Computed values

PET-MAD-S 1.6 (machine-learned potential) gives Li2MgIn (space group Fm-3m) a volume per atom of 18.5 A^3/atom.
PBEsol gives HfMo2O8Ti (space group Pm) (at 8 GPa) a volume per atom of 10.9 A^3/atom.